Relaxed structures from a DFT study of the etch step (*Si)(*SiH)SiBr2 + HBr(g) → (*SiH)SiBr3 + *SiH (HBr breaking the Si-Si back bond; once the site has reacted with 1 HBr) on Si(110), with one H on each top Si atom

They can include metastable forms, forms that only their symmetry keeps from distorting, and reference structures, such as a clean host or a free molecule. Many lattices were held, and may come from another functional. Learned potentials proposed many of the starting structures, and made any amorphous part.

A slab (3 Br, 25 H and 60 Si atoms), relaxed in r2SCAN+rVV10 with the first 24 atoms held:
88
Lattice="11.531 0 0 0 10.8715 0 0 0 27.5" pbc="T T F"
H 0 0.874 6
H 3.844 0.874 6
H 7.687 0.874 6
H 1.922 3.203 6
H 5.766 3.203 6
H 9.609 3.203 6
H 0 6.309 6
H 3.844 6.309 6
H 7.687 6.309 6
H 1.922 8.639 6
H 5.766 8.639 6
H 9.609 8.639 6
Si 0 0 7.214
Si 3.844 0 7.214
Si 7.687 0 7.214
Si 1.922 4.077 7.214
Si 5.766 4.077 7.214
Si 9.609 4.077 7.214
Si 0 5.436 7.214
Si 3.844 5.436 7.214
Si 7.687 5.436 7.214
Si 1.922 9.513 7.214
Si 5.766 9.513 7.214
Si 9.609 9.513 7.214
Si 0.018 1.373 9.11
Si 3.854 1.367 9.13
Si 7.67 1.37 9.123
Si 1.936 2.722 9.118
Si 9.608 2.699 9.108
Si 3.85 6.779 9.143
Si 7.672 6.785 9.119
Si 11.527 6.798 9.112
Si 1.928 8.145 9.12
Si 5.758 8.155 9.123
Si 9.597 8.154 9.124
Si 5.765 2.741 9.183
Si 0.023 0.025 11.021
Si 9.603 4.046 11.018
Si 1.927 4.054 11.049
Si 7.689 5.403 11.02
Si 11.522 5.4 10.993
Si 1.938 9.52 11.021
Si 5.753 9.525 11.032
Si 9.609 9.602 10.979
Si 3.842 0.021 11.054
Si 7.657 0.041 11.054
Si 3.848 5.408 11.071
Si 5.756 4.044 11.196
Si 11.515 6.849 12.813
Si 7.786 6.899 12.799
Si 1.939 8.105 12.887
Si 5.799 8.124 12.908
Si 9.661 8.263 12.86
Si 3.798 1.29 13.047
Si 7.665 1.345 13.032
Si 11.518 1.35 12.964
Si 1.902 2.71 12.984
Si 9.592 2.708 12.951
Si 3.879 6.754 12.986
Si 5.707 2.658 13.205
H 6.529 4.988 14.523
Si 11.486 5.571 14.724
Si 7.877 5.653 14.731
Si 9.652 4.149 14.793
Si 1.783 4.162 14.825
Si 1.86 9.383 14.817
Si 5.801 9.406 14.847
Si 3.814 10.625 14.845
Si 9.632 9.5 14.852
Si 0.019 10.833 14.858
Si 7.69 10.797 14.901
Si 3.742 5.463 14.977
Si 5.337 3.769 15.386
H 7.762 6.516 15.933
H 1.454 3.365 16.031
H 9.748 3.353 16.045
H 11.478 6.42 15.952
H 1.808 8.495 16.016
H 5.808 8.49 16.024
H 9.662 8.556 16.008
H 0.073 0.814 16.083
H 7.685 0.788 16.115
H 3.775 0.413 16.161
H 3.662 6.372 16.157
Br 3.936 2.727 16.945
Br 6.974 3.725 16.975
H 5.349 1.066 18.03
Br 5.931 10.782 18.661

A slab (3 Br, 25 H and 60 Si atoms), relaxed in r2SCAN+rVV10 with the first 24 atoms held:
88
Lattice="11.531 0 0 0 10.8715 0 0 0 27.5" pbc="T T F"
H 0 0.874 6
H 3.844 0.874 6
H 7.687 0.874 6
H 1.922 3.203 6
H 5.766 3.203 6
H 9.609 3.203 6
H 0 6.309 6
H 3.844 6.309 6
H 7.687 6.309 6
H 1.922 8.639 6
H 5.766 8.639 6
H 9.609 8.639 6
Si 0 0 7.214
Si 3.844 0 7.214
Si 7.687 0 7.214
Si 1.922 4.077 7.214
Si 5.766 4.077 7.214
Si 9.609 4.077 7.214
Si 0 5.436 7.214
Si 3.844 5.436 7.214
Si 7.687 5.436 7.214
Si 1.922 9.513 7.214
Si 5.766 9.513 7.214
Si 9.609 9.513 7.214
Si 0.018 1.373 9.108
Si 3.853 1.366 9.134
Si 7.669 1.37 9.123
Si 1.935 2.722 9.121
Si 9.607 2.696 9.106
Si 3.85 6.778 9.143
Si 7.673 6.787 9.116
Si 11.528 6.799 9.112
Si 1.93 8.146 9.12
Si 5.758 8.154 9.122
Si 9.598 8.156 9.125
Si 5.763 2.74 9.183
Si 0.025 0.026 11.019
Si 9.605 4.044 11.013
Si 7.693 5.401 11.012
Si 11.52 5.401 10.993
Si 1.939 9.522 11.021
Si 5.752 9.525 11.03
Si 9.612 9.603 10.982
Si 3.844 0.025 11.066
Si 7.657 0.039 11.053
Si 1.924 4.053 11.053
Si 3.846 5.405 11.068
Si 5.758 4.047 11.194
Si 11.508 6.846 12.818
Si 7.792 6.898 12.785
Si 9.596 2.705 12.945
Si 1.932 8.101 12.882
Si 5.799 8.109 12.895
Si 9.66 8.273 12.871
Si 7.664 1.351 13.025
Si 11.522 1.35 12.96
Si 1.903 2.714 12.993
Si 3.872 6.752 12.98
Si 3.803 1.3 13.064
Si 5.715 2.674 13.209
H 6.523 5.028 14.542
Si 11.479 5.566 14.731
Si 7.887 5.666 14.721
Si 9.643 4.142 14.788
Si 1.782 4.164 14.838
Si 1.853 9.38 14.809
Si 5.797 9.395 14.824
Si 3.813 10.612 14.846
Si 9.629 9.519 14.867
Si 0.024 10.843 14.858
Si 7.673 10.798 14.888
Si 3.737 5.47 14.973
Si 5.336 3.783 15.394
H 7.818 6.559 15.904
H 9.72 3.346 16.042
H 11.46 6.421 15.955
H 1.799 8.498 16.012
H 5.815 8.503 16.023
H 9.659 8.582 16.028
H 0.099 0.833 16.074
H 7.607 0.784 16.107
H 1.471 3.372 16.053
H 3.656 6.385 16.15
H 3.795 0.336 16.193
Br 3.992 2.664 16.883
Br 6.946 3.892 17.043
H 8.455 1.968 17.95
Br 9.565 1.345 18.597

A slab (3 Br, 25 H and 60 Si atoms), relaxed in r2SCAN+rVV10 with the first 24 atoms held:
88
Lattice="11.531 0 0 0 10.8715 0 0 0 27.5" pbc="T T F"
H 0 0.874 6
H 3.844 0.874 6
H 7.687 0.874 6
H 1.922 3.203 6
H 5.766 3.203 6
H 9.609 3.203 6
H 0 6.309 6
H 3.844 6.309 6
H 7.687 6.309 6
H 1.922 8.639 6
H 5.766 8.639 6
H 9.609 8.639 6
Si 0 0 7.214
Si 3.844 0 7.214
Si 7.687 0 7.214
Si 1.922 4.077 7.214
Si 5.766 4.077 7.214
Si 9.609 4.077 7.214
Si 0 5.436 7.214
Si 3.844 5.436 7.214
Si 7.687 5.436 7.214
Si 1.922 9.513 7.214
Si 5.766 9.513 7.214
Si 9.609 9.513 7.214
Si 0.018 1.373 9.11
Si 3.854 1.366 9.132
Si 7.67 1.369 9.125
Si 1.935 2.72 9.117
Si 9.608 2.698 9.108
Si 3.85 6.78 9.141
Si 7.673 6.786 9.118
Si 11.527 6.799 9.111
Si 1.929 8.146 9.121
Si 5.759 8.156 9.124
Si 9.597 8.156 9.125
Si 5.764 2.74 9.183
Si 0.025 0.027 11.023
Si 9.605 4.045 11.017
Si 1.925 4.054 11.046
Si 7.691 5.401 11.016
Si 11.522 5.401 10.991
Si 1.939 9.521 11.023
Si 5.753 9.527 11.033
Si 9.611 9.604 10.981
Si 3.842 0.024 11.059
Si 7.657 0.042 11.059
Si 3.847 5.406 11.064
Si 5.757 4.045 11.195
Si 11.517 6.845 12.814
Si 7.79 6.896 12.793
Si 1.939 8.105 12.888
Si 5.8 8.113 12.899
Si 9.664 8.262 12.859
Si 7.666 1.351 13.037
Si 11.522 1.354 12.964
Si 1.902 2.721 12.988
Si 9.595 2.711 12.953
Si 3.876 6.75 12.976
Si 3.797 1.299 13.052
Si 5.708 2.665 13.21
H 6.521 5.003 14.52
Si 11.481 5.578 14.733
Si 7.877 5.656 14.728
Si 1.78 4.173 14.833
Si 9.65 4.152 14.796
Si 1.864 9.381 14.821
Si 5.8 9.402 14.829
Si 3.818 10.625 14.843
Si 9.635 9.501 14.851
Si 0.024 10.834 14.856
Si 7.688 10.792 14.899
Si 3.742 5.473 14.97
Si 5.339 3.783 15.391
H 11.462 6.442 15.949
H 7.772 6.535 15.919
H 1.46 3.356 16.027
H 9.736 3.354 16.048
H 1.813 8.495 16.022
H 5.808 8.508 16.026
H 9.671 8.562 16.012
H 0.077 0.814 16.082
H 7.66 0.761 16.132
H 3.677 6.402 16.134
H 3.811 0.39 16.173
Br 3.958 2.697 16.94
Br 6.963 3.786 16.993
H 2.685 4.49 18.107
Br 1.812 5.491 18.655

A slab (3 Br, 25 H and 60 Si atoms), relaxed in r2SCAN+rVV10 with the first 24 atoms held:
88
Lattice="11.531 0 0 0 10.8715 0 0 0 27.5" pbc="T T F"
H 0 0.874 6
H 3.844 0.874 6
H 7.687 0.874 6
H 1.922 3.203 6
H 5.766 3.203 6
H 9.609 3.203 6
H 0 6.309 6
H 3.844 6.309 6
H 7.687 6.309 6
H 1.922 8.639 6
H 5.766 8.639 6
H 9.609 8.639 6
Si 0 0 7.214
Si 3.844 0 7.214
Si 7.687 0 7.214
Si 1.922 4.077 7.214
Si 5.766 4.077 7.214
Si 9.609 4.077 7.214
Si 0 5.436 7.214
Si 3.844 5.436 7.214
Si 7.687 5.436 7.214
Si 1.922 9.513 7.214
Si 5.766 9.513 7.214
Si 9.609 9.513 7.214
Si 0.007 1.362 9.124
Si 3.842 1.357 9.125
Si 7.686 1.357 9.125
Si 1.927 2.722 9.123
Si 5.765 2.714 9.12
Si 9.61 2.714 9.125
Si 3.841 6.791 9.146
Si 7.685 6.8 9.121
Si 11.529 6.796 9.125
Si 5.76 8.149 9.122
Si 1.92 8.151 9.13
Si 9.61 8.154 9.123
Si 0.006 0.003 11.041
Si 1.922 4.09 11.033
Si 5.77 4.08 11.029
Si 9.605 4.086 11.034
Si 7.688 5.443 11.037
Si 11.529 5.441 11.044
Si 5.753 9.505 11.037
Si 9.619 9.524 11.031
Si 3.832 10.858 11.036
Si 7.679 10.858 11.035
Si 3.852 5.433 11.082
Si 1.918 9.491 11.061
Si 3.825 1.348 12.943
Si 7.676 1.346 12.946
Si 11.513 1.384 12.942
Si 1.917 2.718 12.926
Si 5.749 2.684 12.907
Si 9.575 2.72 12.94
Si 7.714 6.839 12.927
Si 9.639 8.18 12.949
Si 0.002 6.777 12.98
Si 3.892 6.774 13.034
Si 1.938 8.128 12.996
Si 5.782 8.173 12.976
H 5.721 3.545 14.124
Si 11.524 0.033 14.849
Si 3.828 0.001 14.861
Si 7.692 0.004 14.868
Si 1.836 4.023 14.858
Si 9.521 4.059 14.859
Si 11.456 5.367 14.866
Si 7.834 5.668 14.937
Si 9.62 9.545 14.863
Si 1.9 9.55 14.87
Si 5.763 9.551 14.872
Si 3.466 5.691 15.12
H 6.49 5.149 15.277
H 2.704 6.773 15.816
H 1.835 3.104 16.031
H 8.232 6.644 15.987
H 0 0.899 16.068
H 3.808 0.874 16.069
H 7.706 0.89 16.071
H 9.51 3.198 16.079
H 11.485 6.219 16.093
H 5.756 8.671 16.076
H 9.651 8.691 16.086
H 1.857 8.755 16.131
Si 4.54 5.045 17.119
Br 5.592 3.088 17.157
Br 5.84 6.547 18.101
Br 2.774 4.836 18.467

A slab (3 Br, 25 H and 60 Si atoms), relaxed in r2SCAN+rVV10 with the first 24 atoms held:
88
Lattice="11.531 0 0 0 10.8715 0 0 0 27.5" pbc="T T F"
H 0 0.874 6
H 3.844 0.874 6
H 7.687 0.874 6
H 1.922 3.203 6
H 5.766 3.203 6
H 9.609 3.203 6
H 0 6.309 6
H 3.844 6.309 6
H 7.687 6.309 6
H 1.922 8.639 6
H 5.766 8.639 6
H 9.609 8.639 6
Si 0 0 7.214
Si 3.844 0 7.214
Si 7.687 0 7.214
Si 1.922 4.077 7.214
Si 5.766 4.077 7.214
Si 9.609 4.077 7.214
Si 0 5.436 7.214
Si 3.844 5.436 7.214
Si 7.687 5.436 7.214
Si 1.922 9.513 7.214
Si 5.766 9.513 7.214
Si 9.609 9.513 7.214
Si 0.018 1.374 9.109
Si 3.855 1.367 9.131
Si 7.671 1.369 9.123
Si 1.936 2.723 9.118
Si 9.608 2.698 9.108
Si 3.849 6.778 9.144
Si 7.672 6.784 9.119
Si 11.529 6.797 9.112
Si 1.929 8.146 9.12
Si 5.76 8.154 9.123
Si 9.598 8.154 9.123
Si 5.764 2.74 9.183
Si 0.024 0.026 11.021
Si 9.602 4.046 11.016
Si 1.927 4.054 11.05
Si 7.689 5.402 11.019
Si 11.522 5.399 10.993
Si 1.939 9.52 11.021
Si 5.755 9.524 11.031
Si 9.611 9.601 10.978
Si 3.844 0.021 11.056
Si 7.658 0.041 11.053
Si 3.848 5.408 11.072
Si 5.756 4.044 11.198
Si 11.515 6.846 12.814
Si 7.788 6.898 12.797
Si 9.593 2.708 12.95
Si 1.939 8.102 12.887
Si 5.801 8.123 12.907
Si 9.662 8.263 12.86
Si 7.667 1.344 13.029
Si 11.52 1.351 12.963
Si 1.905 2.709 12.986
Si 3.88 6.754 12.987
Si 3.802 1.289 13.053
Si 5.71 2.659 13.206
H 6.53 4.996 14.529
Si 11.487 5.569 14.726
Si 7.882 5.655 14.731
Si 9.652 4.147 14.794
Si 1.786 4.162 14.827
Si 1.856 9.38 14.816
Si 5.803 9.404 14.848
Si 3.814 10.618 14.848
Si 9.631 9.501 14.852
Si 0.019 10.833 14.857
Si 7.69 10.798 14.9
Si 3.744 5.463 14.978
Si 5.341 3.769 15.389
H 7.773 6.522 15.931
H 9.743 3.348 16.045
H 1.462 3.366 16.036
H 11.479 6.42 15.953
H 1.801 8.491 16.014
H 5.812 8.485 16.023
H 9.664 8.557 16.008
H 0.074 0.814 16.083
H 7.683 0.791 16.111
H 3.772 0.394 16.17
H 3.663 6.372 16.157
Br 3.947 2.711 16.936
Br 6.975 3.739 16.982
H 5.384 1.027 18.032
Br 5.932 10.732 18.666

A slab (3 Br, 25 H and 60 Si atoms), relaxed in r2SCAN+rVV10 with the first 24 atoms held:
88
Lattice="11.531 0 0 0 10.8715 0 0 0 27.5" pbc="T T F"
H 0 0.874 6
H 3.844 0.874 6
H 7.687 0.874 6
H 1.922 3.203 6
H 5.766 3.203 6
H 9.609 3.203 6
H 0 6.309 6
H 3.844 6.309 6
H 7.687 6.309 6
H 1.922 8.639 6
H 5.766 8.639 6
H 9.609 8.639 6
Si 0 0 7.214
Si 3.844 0 7.214
Si 7.687 0 7.214
Si 1.922 4.077 7.214
Si 5.766 4.077 7.214
Si 9.609 4.077 7.214
Si 0 5.436 7.214
Si 3.844 5.436 7.214
Si 7.687 5.436 7.214
Si 1.922 9.513 7.214
Si 5.766 9.513 7.214
Si 9.609 9.513 7.214
Si 0.018 1.373 9.11
Si 3.855 1.366 9.131
Si 7.67 1.369 9.126
Si 1.936 2.72 9.116
Si 9.608 2.698 9.109
Si 3.851 6.779 9.142
Si 7.673 6.786 9.119
Si 11.527 6.799 9.111
Si 1.929 8.146 9.121
Si 5.76 8.155 9.124
Si 9.597 8.156 9.125
Si 5.765 2.74 9.184
Si 0.025 0.026 11.022
Si 9.605 4.046 11.018
Si 1.926 4.056 11.042
Si 7.692 5.402 11.018
Si 11.523 5.402 10.991
Si 1.939 9.52 11.023
Si 5.754 9.525 11.034
Si 9.61 9.603 10.981
Si 3.843 0.021 11.056
Si 7.658 0.042 11.06
Si 3.848 5.407 11.067
Si 5.757 4.046 11.196
Si 11.518 6.846 12.813
Si 7.79 6.895 12.798
Si 1.939 8.107 12.89
Si 5.8 8.112 12.903
Si 9.664 8.262 12.86
Si 3.797 1.297 13.046
Si 7.666 1.352 13.038
Si 11.521 1.354 12.962
Si 1.901 2.719 12.979
Si 9.595 2.712 12.955
Si 3.876 6.75 12.983
Si 5.706 2.663 13.208
H 6.525 4.991 14.517
Si 11.485 5.578 14.731
Si 7.875 5.651 14.731
Si 1.78 4.165 14.825
Si 9.654 4.153 14.799
Si 1.865 9.386 14.822
Si 5.8 9.405 14.831
Si 3.819 10.63 14.84
Si 9.638 9.501 14.851
Si 0.025 10.837 14.857
Si 7.69 10.792 14.899
Si 3.74 5.466 14.976
Si 5.333 3.773 15.393
H 11.471 6.443 15.946
H 7.762 6.524 15.925
H 1.456 3.339 16.012
H 1.814 8.499 16.022
H 5.805 8.511 16.029
H 9.672 8.562 16.011
H 0.076 0.82 16.082
H 7.664 0.759 16.134
H 9.747 3.356 16.051
H 3.666 6.385 16.148
H 3.812 0.403 16.166
Br 3.95 2.703 16.954
Br 6.969 3.753 16.981
H 2.587 4.444 18.1
Br 1.621 5.346 18.663

A slab (3 Br, 25 H and 60 Si atoms), relaxed in r2SCAN+rVV10 with the first 24 atoms held:
88
Lattice="11.531 0 0 0 10.8715 0 0 0 27.5" pbc="T T F"
H 0 0.874 6
H 3.844 0.874 6
H 7.687 0.874 6
H 1.922 3.203 6
H 5.766 3.203 6
H 9.609 3.203 6
H 0 6.31 6
H 3.844 6.31 6
H 7.687 6.31 6
H 1.922 8.639 6
H 5.766 8.639 6
H 9.609 8.639 6
Si 0 0 7.214
Si 3.844 0 7.214
Si 7.687 0 7.214
Si 1.922 4.077 7.214
Si 5.766 4.077 7.214
Si 9.609 4.077 7.214
Si 0 5.436 7.214
Si 3.844 5.436 7.214
Si 7.687 5.436 7.214
Si 1.922 9.513 7.214
Si 5.766 9.513 7.214
Si 9.609 9.513 7.214
Si 0.007 1.364 9.122
Si 3.842 1.357 9.124
Si 7.687 1.357 9.126
Si 1.927 2.724 9.122
Si 5.765 2.713 9.119
Si 9.611 2.715 9.125
Si -0.001 6.795 9.125
Si 3.841 6.79 9.146
Si 7.684 6.799 9.122
Si 5.762 8.149 9.122
Si 1.92 8.15 9.129
Si 9.611 8.153 9.122
Si 0.008 0.004 11.038
Si 1.923 4.088 11.035
Si 5.769 4.076 11.032
Si 9.605 4.085 11.033
Si 7.687 5.441 11.035
Si 11.53 5.439 11.045
Si 5.756 9.504 11.037
Si 9.622 9.522 11.028
Si 3.834 10.856 11.034
Si 7.683 10.859 11.036
Si 3.853 5.432 11.083
Si 1.918 9.491 11.059
Si 3.827 1.344 12.944
Si 7.677 1.345 12.948
Si 11.514 1.384 12.942
Si 1.921 2.719 12.931
Si 5.748 2.681 12.91
Si 9.577 2.72 12.941
Si 7.718 6.834 12.925
Si 9.642 8.176 12.945
Si 0.005 6.776 12.981
Si 3.895 6.773 13.033
Si 1.94 8.126 12.992
Si 5.786 8.169 12.972
H 5.716 3.542 14.126
Si 11.523 0.029 14.845
Si 1.846 4.025 14.864
Si 9.527 4.058 14.861
Si 11.463 5.367 14.868
Si 7.839 5.664 14.936
Si 1.899 9.546 14.867
Si 5.763 9.545 14.87
Si 9.62 9.541 14.859
Si 3.828 10.867 14.861
Si 7.69 10.87 14.869
Si 3.472 5.699 15.124
H 6.496 5.14 15.276
H 2.698 6.779 15.809
H 1.847 3.106 16.037
H 8.231 6.643 15.985
H 3.808 0.868 16.07
H 7.703 0.88 16.075
H 11.529 0.893 16.064
H 9.517 3.196 16.08
H 11.488 6.222 16.093
H 1.853 8.749 16.127
H 5.756 8.664 16.074
H 9.653 8.685 16.081
Si 4.547 5.06 17.128
Br 5.579 3.092 17.162
Br 5.863 6.551 18.108
Br 2.775 4.875 18.471
